Relaxed structures from a DFT study of Hg on Sn's site in SnO2 (P42/mnm)

They can include metastable forms and reference structures, such as a clean host or a free molecule. Learned potentials proposed many of the starting structures, and made any amorphous part.

A periodic cell (HgO80Sn39, charge -2), relaxed in HSE06:
120
Lattice="9.5191 -4.7596 -6.4013 -4.7596 -9.5191 6.4013 -9.5191 4.7596 -6.4013" pbc="T T T"
O 0.988 -0.991 -10.991
O 1.513 -3.364 -9.573
O -1.486 -1.476 -9.587
Sn 0 0 -9.592
O -3.373 1.501 -9.574
O -3.836 -5.661 -8.016
O -0.906 -3.822 -8.006
O 3.837 -3.845 -7.985
Sn -2.386 -2.383 -8.004
Sn 2.389 -2.375 -8.001
O -3.854 -0.925 -8
O 0.928 -0.925 -7.974
O -5.703 0.91 -7.992
O -3.181 -7.952 -6.401
O -1.407 -6.158 -6.401
O 3.304 -6.22 -6.401
Sn -4.76 -4.778 -6.401
Sn 4.779 -4.768 -6.401
Sn 0.019 -4.739 -6.401
O -3.305 -3.307 -6.401
O 1.473 -3.299 -6.401
O 6.216 -3.299 -6.401
O -6.218 -1.462 -6.401
O -1.471 -1.46 -6.401
Sn -4.769 0 -6.401
Sn 0 0 -6.401
O -8.059 1.458 -6.401
O -3.317 1.458 -6.401
O -0.893 -8.585 -4.783
O 3.825 -8.596 -4.802
Sn 7.118 -7.159 -4.803
Sn -7.135 -7.148 -4.786
Sn -2.359 -7.119 -4.803
Sn 2.38 -7.139 -4.803
O -3.836 -5.66 -4.787
O 0.935 -5.683 -4.802
O 5.653 -5.693 -4.782
O -5.685 -3.833 -4.808
O -0.906 -3.822 -4.797
O 3.837 -3.845 -4.818
Sn -7.139 -2.38 -4.802
Sn -2.386 -2.383 -4.798
Sn 2.39 -2.375 -4.802
O -8.594 -0.927 -4.808
O -3.854 -0.925 -4.803
O 0.928 -0.925 -4.828
O -5.703 0.91 -4.811
Sn -7.144 2.388 -4.786
O -5.748 -8.528 -4.59
O -1.387 -11.02 -3.173
Sn 0.016 -9.531 -3.199
Sn 4.742 -9.522 -3.204
O 1.462 -8.06 -3.198
O 6.2 -8.074 -3.199
O -3.274 -8.043 -3.186
O -6.273 -6.155 -3.172
O -1.44 -6.205 -3.199
O 3.297 -6.219 -3.198
Sn -9.503 -4.771 -3.202
Sn -4.777 -4.763 -3.197
Sn 0.017 -4.756 -3.204
Sn 4.743 -4.748 -3.199
O 1.513 -3.364 -3.23
O -8.057 -3.301 -3.204
O -3.32 -3.315 -3.202
O -6.222 -1.459 -3.204
O -1.485 -1.476 -3.216
O -10.959 -1.445 -3.202
Sn -9.502 0.003 -3.197
Sn -4.776 0.012 -3.202
Sn 0 0 -3.211
O -3.373 1.501 -3.228
O 0.988 -0.991 -1.811
Sn 2.385 -11.907 -1.615
O 0.943 -10.43 -1.591
O -5.688 -8.594 -1.573
O -0.906 -8.594 -1.598
O 3.834 -8.592 -1.593
Sn -7.149 -7.144 -1.6
Sn -2.374 -7.136 -1.603
Sn 2.38 -7.139 -1.599
O -8.597 -5.674 -1.584
O -3.854 -5.697 -1.605
O 0.925 -5.686 -1.593
O -0.924 -3.859 -1.614
O -10.412 -3.826 -1.619
O -5.695 -3.836 -1.599
Sn -11.878 -2.36 -1.599
Sn -7.139 -2.38 -1.598
Sn -2.401 -2.4 -1.599
Sn 2.375 -2.371 -1.615
O -8.584 -0.923 -1.599
O -3.867 -0.933 -1.619
O -1.442 -10.977 0
O 3.299 -10.977 0
Sn 0.009 -9.519 0
O -3.289 -8.059 0
O 1.458 -8.057 0
O -10.975 -6.221 0
O -6.233 -6.22 0
O -1.455 -6.212 0
Sn -9.539 -4.751 0
Sn -4.779 -4.78 0
Sn 0 -4.741 0
O -3.353 -3.361 0
O -8.064 -3.299 0
O -1.579 -1.567 0
Hg 0 0 0
O 0.943 -10.429 1.591
O -5.687 -8.594 1.573
O -0.906 -8.594 1.598
Sn -7.149 -7.144 1.6
Sn -2.374 -7.136 1.603
O -8.597 -5.674 1.584
O -3.854 -5.697 1.605
O -0.924 -3.859 1.614
O -1.387 -11.02 3.173
O -3.274 -8.043 3.186
O -6.273 -6.155 3.172
O -5.748 -8.528 4.59

A periodic cell (HgO80Sn39, net moment 2 μB), relaxed in HSE06:
120
Lattice="9.5191 -4.7596 -6.4013 -4.7596 -9.5191 6.4013 -9.5191 4.7596 -6.4013" pbc="T T T"
O 0.921 -0.919 -11.207
O 1.498 -3.258 -9.602
O -1.46 -1.464 -9.602
Sn -0.001 -0.006 -9.602
O -3.305 1.462 -9.602
O -3.84 -5.688 -7.998
O 3.84 -3.831 -7.998
Sn -2.396 -2.368 -8.001
Sn 2.389 -2.366 -7.988
O -3.843 -0.913 -8.005
O 0.921 -0.919 -7.997
O -5.683 0.927 -8.001
O 0.946 -5.703 -7.913
O -0.946 -3.816 -7.913
O -3.307 -8.069 -6.394
O -1.462 -6.225 -6.392
O 3.315 -6.226 -6.397
Sn -4.758 -4.764 -6.402
Sn 0 -4.759 -6.372
Sn 4.758 -4.755 -6.402
O -3.315 -3.294 -6.397
O 1.462 -3.294 -6.392
O 6.217 -3.3 -6.4
O -6.205 -1.466 -6.406
O -1.473 -1.448 -6.397
Sn -4.761 0.005 -6.401
Sn -0.008 -0.002 -6.402
O -8.057 1.466 -6.411
O -3.302 1.459 -6.402
O -8.573 -0.943 -4.889
O -5.686 -8.601 -4.798
O -0.917 -8.599 -4.801
O 3.844 -8.601 -4.799
Sn -7.139 -7.139 -4.8
Sn -2.378 -7.145 -4.798
Sn 2.388 -7.142 -4.799
Sn 7.123 -7.127 -4.802
O -3.836 -5.686 -4.802
O 0.927 -5.685 -4.788
O 5.677 -5.672 -4.798
O -5.677 -3.846 -4.798
O -0.927 -3.834 -4.788
O 3.836 -3.833 -4.802
Sn -7.123 -2.392 -4.802
Sn -2.388 -2.377 -4.799
Sn 2.378 -2.374 -4.798
O -3.844 -0.918 -4.798
O 0.917 -0.92 -4.801
O -5.679 0.929 -4.805
Sn -7.131 2.393 -4.815
O -1.454 -10.97 -3.201
Sn 0.006 -9.517 -3.201
Sn 4.766 -9.527 -3.201
O -3.302 -8.066 -3.201
O 1.466 -8.065 -3.201
O 6.22 -8.064 -3.201
O -6.214 -6.221 -3.201
O -1.458 -6.22 -3.201
O 3.307 -6.218 -3.201
Sn -9.519 -4.753 -3.201
Sn -4.752 -4.77 -3.201
Sn 0 -4.76 -3.201
Sn 4.752 -4.749 -3.201
O -8.06 -3.296 -3.201
O -3.307 -3.301 -3.201
O 1.458 -3.299 -3.201
O -11.017 -1.502 -3.201
O -6.22 -1.455 -3.201
O -1.466 -1.455 -3.201
Hg -9.519 0 -3.201
Sn -4.766 0.007 -3.201
Sn -0.006 -0.002 -3.201
O -3.303 1.46 -3.201
Sn 2.38 -11.899 -1.6
O 0.924 -10.442 -1.6
O -5.686 -8.601 -1.603
O -0.917 -8.599 -1.601
O 3.844 -8.601 -1.603
Sn -7.139 -7.139 -1.601
Sn -2.378 -7.145 -1.604
Sn 2.388 -7.142 -1.602
O -8.592 -5.678 -1.603
O -3.836 -5.686 -1.6
O 0.927 -5.685 -1.614
O -10.44 -3.841 -1.596
O -5.677 -3.847 -1.604
O -0.927 -3.834 -1.614
Sn -11.908 -2.393 -1.586
Sn -7.123 -2.392 -1.6
Sn -2.388 -2.377 -1.602
Sn 2.378 -2.374 -1.604
O -3.844 -0.918 -1.603
O 0.917 -0.92 -1.601
O -1.452 -10.97 0.007
O 3.302 -10.979 0.001
Sn 0.008 -9.517 0
O -3.307 -8.068 -0.007
O 1.473 -8.071 -0.005
O -10.971 -6.21 -0.007
O -6.217 -6.219 -0.001
O -1.462 -6.225 -0.01
Sn -9.511 -4.758 0
Sn -4.758 -4.764 0.001
Sn 0 -4.76 -0.029
O -8.047 -3.311 0.004
O -3.315 -3.293 -0.004
O -1.473 -1.448 -0.005
Sn -0.008 -0.002 0
O -0.946 -3.816 1.512
O 0.927 -10.437 1.603
O -5.683 -8.596 1.6
O -0.921 -8.6 1.596
Sn -2.389 -7.153 1.586
Sn -7.139 -7.139 1.6
O -8.595 -5.683 1.6
O -3.84 -5.688 1.596
O -1.457 -10.972 3.201
O -3.306 -8.068 3.201
O -6.216 -6.219 3.201
O -5.683 -8.596 4.801

A periodic cell (HgO80Sn39, charge +1, net moment 1 μB), relaxed in HSE06:
120
Lattice="9.5191 -4.7596 -6.4013 -4.7596 -9.5191 6.4013 -9.5191 4.7596 -6.4013" pbc="T T T"
O 0.976 -0.968 -11.08
O 1.48 -3.323 -9.585
O -1.456 -1.458 -9.59
Sn 0.02 -0.02 -9.559
O -3.274 1.439 -9.622
O -3.849 -5.695 -8.005
O -0.924 -3.853 -7.995
O 3.852 -3.848 -7.997
Sn -2.377 -2.391 -7.993
Sn 2.394 -2.393 -7.987
O -3.829 -0.931 -8.006
O 0.935 -0.934 -7.975
O -5.662 0.915 -8.004
O -3.338 -8.086 -6.402
O -1.496 -6.251 -6.4
O 3.303 -6.218 -6.401
Sn -4.764 -4.763 -6.404
Sn -0.001 -4.769 -6.398
Sn 4.762 -4.766 -6.398
O -3.303 -3.312 -6.402
O 1.464 -3.313 -6.389
O 6.222 -3.304 -6.406
O -6.212 -1.463 -6.403
O -1.453 -1.465 -6.402
Sn -4.742 -0.019 -6.404
Sn 0 0 -6.401
O -8.057 1.466 -6.395
O -3.305 1.46 -6.413
O -5.653 -8.632 -4.809
O -0.942 -8.597 -4.803
O 3.852 -8.583 -4.809
Sn -7.166 -7.118 -4.82
Sn -2.381 -7.134 -4.77
Sn 2.379 -7.139 -4.801
Sn 7.142 -7.148 -4.771
O -3.843 -5.694 -4.806
O 0.913 -5.686 -4.797
O 5.698 -5.686 -4.805
O -0.927 -3.855 -4.803
O -5.686 -3.847 -4.802
O 3.846 -3.837 -4.791
Sn -7.138 -2.379 -4.801
Sn -2.376 -2.39 -4.811
Sn 2.381 -2.381 -4.793
O -8.593 -0.916 -4.8
O -3.826 -0.929 -4.8
O 0.921 -0.92 -4.801
O -5.666 0.901 -4.806
Sn -7.1 2.345 -4.787
O -1.438 -10.994 -3.186
Sn -0.011 -9.508 -3.202
Sn 4.751 -9.518 -3.204
O -3.316 -8.051 -3.188
O 1.454 -8.059 -3.202
O 6.219 -8.069 -3.19
O -6.204 -6.243 -3.22
O -1.46 -6.211 -3.188
O 3.303 -6.22 -3.201
Sn -4.761 -4.763 -3.206
Sn 0.002 -4.757 -3.195
Sn 4.769 -4.773 -3.203
Sn -9.529 -4.747 -3.198
O -8.062 -3.3 -3.2
O -3.3 -3.309 -3.212
O 1.445 -3.276 -3.18
O -10.979 -1.45 -3.211
O -6.214 -1.461 -3.199
O -1.444 -1.469 -3.213
Sn -9.51 -0.002 -3.197
Sn -4.749 -0.011 -3.199
O -3.321 1.474 -3.215
Sn 2.34 -11.864 -1.614
O 0.906 -10.42 -1.594
O -5.68 -8.6 -1.599
O -0.934 -8.59 -1.601
O 3.833 -8.603 -1.601
Sn -7.141 -7.139 -1.608
Sn -2.383 -7.13 -1.59
Sn 2.378 -7.14 -1.6
O -8.605 -5.682 -1.61
O -3.833 -5.665 -1.597
O 0.926 -5.672 -1.599
O -10.458 -3.834 -1.596
O -5.673 -3.834 -1.603
O -0.917 -3.826 -1.595
Sn -11.902 -2.372 -1.63
Sn -7.138 -2.38 -1.6
Sn -2.378 -2.385 -1.631
Sn 2.406 -2.402 -1.581
O -8.611 -0.937 -1.592
O -3.817 -0.923 -1.598
O 0.893 -0.888 -1.592
O -1.455 -10.98 0.012
O 3.298 -10.986 -0.006
Sn -0.017 -9.501 0.004
O -3.306 -8.055 0.001
O 1.453 -8.057 0.002
O -10.982 -6.215 0.005
O -6.224 -6.207 -0.012
O -1.457 -6.207 0.001
Sn -9.522 -4.754 -0.002
Sn -4.759 -4.75 -0.003
Sn 0.005 -4.757 0.004
O -8.063 -3.301 0
O -3.263 -3.269 -0.001
O -1.422 -1.433 0.001
Hg 0 0 0
O 0.902 -10.435 1.603
O -5.695 -8.586 1.575
O -0.931 -8.589 1.605
Sn -7.153 -7.127 1.586
Sn -2.383 -7.129 1.592
O -8.612 -5.672 1.596
O -3.836 -5.667 1.594
O -0.911 -3.825 1.605
O -1.486 -10.959 3.221
Sn -4.78 -9.499 3.158
O -3.304 -8.061 3.189
O -6.239 -6.196 3.184
O -5.735 -8.552 4.679

A periodic cell (HgO80Sn39, charge +1, net moment 1 μB), relaxed in HSE06:
120
Lattice="9.5191 -4.7596 -6.4013 -4.7596 -9.5191 6.4013 -9.5191 4.7596 -6.4013" pbc="T T T"
Sn -0.002 -0.003 -12.799
O 0.917 -0.934 -11.199
O 1.421 -3.327 -9.602
O -1.462 -1.467 -9.597
Sn -0.005 -0.003 -9.6
O -3.307 1.463 -9.605
O -3.817 -5.682 -8.005
O 3.821 -3.834 -8.007
Sn 2.377 -2.371 -7.973
Sn -2.419 -2.345 -7.989
O -3.854 -0.901 -8.008
O 0.911 -0.935 -7.999
O -5.694 0.929 -8.002
O -0.976 -3.792 -7.881
O -3.3 -8.068 -6.39
O -1.444 -6.228 -6.39
O 3.274 -6.2 -6.423
Sn -4.749 -4.771 -6.404
Sn -0.02 -4.739 -6.359
Sn 4.75 -4.746 -6.405
O -3.321 -3.286 -6.388
O 1.455 -3.301 -6.391
O 6.216 -3.3 -6.403
O -6.198 -1.474 -6.417
O -1.48 -1.436 -6.386
Sn -4.77 0.011 -6.401
Sn -0.009 0.001 -6.399
O -8.075 1.469 -6.415
O -3.305 1.46 -6.401
O -8.544 -0.968 -4.924
O -5.686 -8.606 -4.801
O -0.927 -8.614 -4.8
O 3.846 -8.597 -4.812
Sn -7.138 -7.139 -4.802
Sn -2.377 -7.149 -4.792
Sn 2.381 -7.14 -4.81
Sn 7.113 -7.118 -4.783
O -3.826 -5.689 -4.803
O 0.921 -5.679 -4.801
O 5.663 -5.675 -4.805
O -5.665 -3.858 -4.797
O -0.935 -3.826 -4.776
O 3.829 -3.829 -4.807
Sn -7.1 -2.414 -4.816
Sn -2.394 -2.367 -4.787
Sn 2.377 -2.369 -4.794
O -3.852 -0.912 -4.798
O 0.924 -0.907 -4.795
O -5.702 0.923 -4.8
Sn -7.141 2.385 -4.833
O -1.497 -11.01 -3.203
Sn -0.001 -9.529 -3.205
Sn 4.762 -9.525 -3.205
O -3.303 -8.072 -3.201
O 1.464 -8.073 -3.214
O 6.223 -8.064 -3.197
O -6.212 -6.222 -3.2
O -1.453 -6.224 -3.201
O 3.305 -6.22 -3.214
Sn -9.514 -4.756 -3.205
Sn -4.742 -4.778 -3.199
Sn 0 -4.76 -3.202
Sn 4.742 -4.741 -3.205
O -8.057 -3.293 -3.208
O -3.305 -3.299 -3.19
O 1.453 -3.295 -3.203
O -6.223 -1.455 -3.207
O -10.94 -1.433 -3.203
O -1.464 -1.447 -3.19
Hg -9.519 0 -3.202
Sn -4.762 0.006 -3.199
O -3.303 1.458 -3.201
Sn 2.381 -11.899 -1.602
O 0.908 -10.456 -1.61
O -5.686 -8.603 -1.601
O -0.924 -8.612 -1.608
O 3.852 -8.607 -1.606
Sn 2.394 -7.152 -1.616
Sn -7.141 -7.14 -1.602
Sn -2.377 -7.15 -1.61
O -8.593 -5.672 -1.603
O -3.829 -5.69 -1.597
O 0.935 -5.693 -1.627
O -10.436 -3.826 -1.607
O -5.663 -3.845 -1.599
O -0.921 -3.84 -1.602
Sn -11.897 -2.385 -1.571
Sn -7.113 -2.402 -1.62
Sn -2.381 -2.379 -1.594
Sn 2.376 -2.37 -1.612
O -8.626 -0.887 -1.61
O -3.846 -0.922 -1.592
O 0.927 -0.905 -1.604
O -1.46 -10.969 0.009
O 3.305 -10.979 -0.003
Sn 0.009 -9.52 -0.005
O -3.3 -8.069 -0.012
O 1.48 -8.083 -0.018
O -10.979 -6.21 -0.013
O -6.217 -6.219 0
O -1.456 -6.218 -0.013
Sn -9.517 -4.757 -0.006
Sn -4.75 -4.773 0.002
Sn 0.02 -4.78 -0.044
O -8.074 -3.276 -0.021
O -3.274 -3.319 0.019
O -1.445 -1.483 0.019
O 0.926 -10.435 1.598
O -5.668 -8.582 1.608
O -0.911 -8.584 1.595
Sn -7.14 -7.139 1.6
Sn -2.377 -7.148 1.569
O -8.606 -5.686 1.596
O -3.821 -5.685 1.603
O -0.894 -3.873 1.607
O -1.457 -10.967 3.198
Sn -4.759 -9.51 3.203
O -3.263 -8.028 3.2
O -6.216 -6.218 3.199
O -5.673 -8.593 4.803

A periodic cell (HgO80Sn39, net moment 2 μB), relaxed in HSE06:
120
Lattice="9.5191 -4.7596 -6.4013 -4.7596 -9.5191 6.4013 -9.5191 4.7596 -6.4013" pbc="T T T"
O 0.947 -0.943 -11.115
O 1.473 -3.312 -9.598
O -1.461 -1.466 -9.594
Sn 0 0 -9.574
O -3.314 1.465 -9.599
O -3.839 -5.678 -8.007
O -0.917 -3.84 -8.002
O 3.844 -3.842 -8
Sn -2.378 -2.386 -7.999
Sn 2.388 -2.383 -8.001
O -3.836 -0.927 -8.003
O 0.928 -0.926 -7.989
O -5.676 0.913 -8
O -3.261 -8.017 -6.402
O -1.453 -6.211 -6.402
O 3.303 -6.219 -6.402
Sn -4.76 -4.766 -6.402
Sn 0.007 -4.758 -6.402
Sn 4.766 -4.767 -6.402
O -3.302 -3.307 -6.402
O 1.466 -3.305 -6.402
O 6.22 -3.304 -6.402
O -6.214 -1.462 -6.402
O -1.457 -1.461 -6.402
Sn -4.752 -0.011 -6.402
Sn 0 0 -6.402
O -8.059 1.463 -6.402
O -3.307 1.458 -6.402
O -0.919 -8.591 -4.798
O 3.836 -8.596 -4.802
Sn 7.131 -7.153 -4.788
Sn -7.155 -7.127 -4.801
Sn -2.371 -7.126 -4.788
Sn 2.38 -7.14 -4.802
O -3.839 -5.678 -4.797
O 0.924 -5.683 -4.802
O 5.679 -5.689 -4.798
O -5.686 -3.842 -4.805
O -0.916 -3.84 -4.802
O 3.844 -3.841 -4.804
Sn -7.139 -2.38 -4.803
Sn -2.378 -2.386 -4.805
Sn 2.388 -2.383 -4.804
O -8.592 -0.918 -4.805
O -3.836 -0.927 -4.801
O 0.928 -0.926 -4.815
O -5.677 0.913 -4.805
Sn -7.123 2.367 -4.801
O -5.705 -8.576 -4.714
O -1.444 -10.986 -3.198
Sn -0.001 -9.515 -3.202
Sn 4.752 -9.521 -3.201
O -3.297 -8.054 -3.192
O 1.458 -8.06 -3.201
O 6.212 -8.069 -3.194
O -6.232 -6.208 -3.197
O -1.452 -6.21 -3.195
O 3.302 -6.219 -3.201
Sn -9.52 -4.755 -3.201
Sn -4.767 -4.762 -3.202
Sn 0.008 -4.758 -3.201
Sn 4.761 -4.764 -3.202
O -8.061 -3.3 -3.203
O -3.307 -3.309 -3.209
O 1.473 -3.312 -3.206
O -10.971 -1.451 -3.209
O -6.217 -1.46 -3.203
O -1.461 -1.466 -3.211
Sn -9.511 0.002 -3.202
Sn -4.758 -0.005 -3.201
Sn 0 0 -3.231
O -3.315 1.466 -3.206
O 0.947 -0.944 -1.69
Sn 2.364 -11.887 -1.602
O 0.918 -10.432 -1.598
O -5.686 -8.594 -1.588
O -0.923 -8.593 -1.602
O 3.833 -8.601 -1.599
Sn -7.147 -7.137 -1.599
Sn -2.381 -7.134 -1.598
Sn 2.38 -7.14 -1.6
O -8.603 -5.678 -1.599
O -3.842 -5.68 -1.601
O 0.927 -5.678 -1.598
O -10.438 -3.831 -1.605
O -5.683 -3.837 -1.601
O -0.92 -3.841 -1.606
Sn -11.89 -2.367 -1.615
Sn -7.139 -2.38 -1.601
Sn -2.388 -2.393 -1.615
Sn 2.397 -2.392 -1.602
O -8.595 -0.924 -1.601
O -3.84 -0.929 -1.605
O -1.452 -10.978 -0.001
O 3.3 -10.983 -0.001
Sn -0.007 -9.509 -0.001
O -3.301 -8.059 -0.001
O 1.455 -8.058 -0.001
O -10.979 -6.215 -0.001
O -6.225 -6.214 -0.001
O -1.457 -6.213 -0.001
Sn -9.525 -4.752 -0.001
Sn -4.765 -4.762 -0.001
Sn 0.001 -4.754 -0.001
O -8.062 -3.3 -0.001
O -3.305 -3.309 -0.001
O -1.498 -1.502 -0.001
Hg 0 0 -0.001
O 0.917 -10.433 1.596
O -5.686 -8.594 1.586
O -0.923 -8.593 1.6
Sn -7.147 -7.137 1.598
Sn -2.381 -7.134 1.596
O -8.603 -5.678 1.597
O -3.842 -5.68 1.599
O -0.92 -3.841 1.604
O -1.445 -10.985 3.195
O -3.297 -8.054 3.19
O -6.232 -6.208 3.195
O -5.706 -8.576 4.712

A periodic cell (HgO80Sn39, charge -1, net moment 1 μB), relaxed in HSE06:
120
Lattice="9.5191 -4.7596 -6.4013 -4.7596 -9.5191 6.4013 -9.5191 4.7596 -6.4013" pbc="T T T"
O 1.002 -1.001 -10.988
O 1.512 -3.371 -9.563
O -1.476 -1.468 -9.584
Sn 0.023 -0.024 -9.581
O -3.323 1.471 -9.599
O -3.842 -5.676 -8.015
O 3.844 -3.852 -7.985
O -0.918 -3.839 -7.999
Sn -2.386 -2.386 -8
Sn 2.392 -2.389 -7.989
O -3.848 -0.926 -8.002
O 0.936 -0.934 -7.963
O -5.692 0.919 -8.001
O -3.253 -8.014 -6.403
O -1.45 -6.207 -6.401
O 3.305 -6.219 -6.402
Sn -4.764 -4.773 -6.406
Sn 0.003 -4.759 -6.399
Sn 4.775 -4.766 -6.4
O -3.307 -3.311 -6.403
O 1.465 -3.31 -6.391
O 6.221 -3.302 -6.407
O -6.218 -1.461 -6.404
O -1.466 -1.463 -6.403
Sn -4.764 -0.001 -6.405
Sn 0 0 -6.402
O -8.06 1.463 -6.396
O -3.313 1.462 -6.414
O -0.916 -8.593 -4.79
O 3.843 -8.582 -4.812
Sn -7.134 -7.148 -4.808
Sn -2.376 -7.136 -4.791
Sn 2.379 -7.139 -4.804
Sn 7.138 -7.147 -4.791
O -3.837 -5.676 -4.798
O 0.924 -5.684 -4.799
O 5.674 -5.688 -4.792
O -5.683 -3.838 -4.806
O -0.921 -3.84 -4.802
O 3.838 -3.842 -4.805
Sn -7.137 -2.379 -4.802
Sn -2.386 -2.385 -4.805
Sn 2.38 -2.377 -4.796
O -8.596 -0.926 -4.804
O -3.845 -0.925 -4.805
O 0.92 -0.918 -4.81
O -5.697 0.905 -4.812
Sn -7.131 2.375 -4.773
O -5.699 -8.58 -4.689
O -1.386 -11.026 -3.163
Sn 0.008 -9.528 -3.199
Sn 4.746 -9.518 -3.209
O 1.459 -8.06 -3.202
O 6.208 -8.07 -3.199
O -3.292 -8.042 -3.182
O -6.234 -6.2 -3.198
O -1.449 -6.209 -3.198
O 3.298 -6.218 -3.201
Sn -9.511 -4.765 -3.203
Sn -4.765 -4.763 -3.203
Sn 0.006 -4.757 -3.201
Sn 4.753 -4.755 -3.2
O -8.057 -3.302 -3.203
O -3.31 -3.31 -3.205
O 1.475 -3.32 -3.205
O -6.218 -1.459 -3.201
O -1.466 -1.477 -3.221
O -10.967 -1.449 -3.204
Sn -9.505 -0.002 -3.194
Sn -4.767 0.008 -3.204
O -3.373 1.507 -3.24
O 0.94 -0.939 -1.714
Sn 2.372 -11.894 -1.631
O 0.938 -10.424 -1.591
O -5.679 -8.601 -1.593
O -0.913 -8.595 -1.598
O 3.837 -8.593 -1.599
Sn -7.139 -7.143 -1.608
Sn -2.373 -7.135 -1.598
Sn 2.378 -7.14 -1.601
O -8.597 -5.678 -1.598
O -3.838 -5.679 -1.602
O 0.924 -5.682 -1.597
O -10.433 -3.832 -1.611
O -5.683 -3.835 -1.604
O -0.922 -3.844 -1.605
Sn -11.897 -2.373 -1.612
Sn -7.138 -2.38 -1.599
Sn -2.383 -2.383 -1.612
Sn 2.375 -2.372 -1.595
O -8.602 -0.938 -1.591
O -3.843 -0.926 -1.613
O -1.446 -10.982 0.011
O 3.301 -10.982 -0.007
Sn 0.005 -9.519 0.002
O -3.293 -8.056 0
O 1.459 -8.059 0.001
O -10.98 -6.218 0.004
O -6.224 -6.21 -0.013
O -1.452 -6.209 0
Sn -9.534 -4.754 -0.004
Sn -4.762 -4.76 -0.004
Sn 0.006 -4.746 0.002
O -8.064 -3.3 -0.001
O -3.308 -3.313 -0.002
O -1.506 -1.505 0
Hg 0 0 -0.001
O 0.933 -10.439 1.597
O -5.694 -8.585 1.56
O -0.911 -8.593 1.599
Sn -7.151 -7.131 1.586
Sn -2.373 -7.133 1.597
O -8.603 -5.667 1.582
O -3.841 -5.68 1.596
O -0.917 -3.844 1.612
O -1.436 -10.991 3.195
Sn -4.782 -9.496 3.177
O -3.283 -8.051 3.181
O -6.27 -6.148 3.16
O -5.761 -8.519 4.585
